DFT results

crystal & symmetry & method & atomic volume [Å3/atom] \\
\hline
ZnScPdNi & F-43m & DFT-LDA & 13.9 \\
BaMnP & P4/nmm & SevenNet-0 (machine-learned potential) & 24.7 \\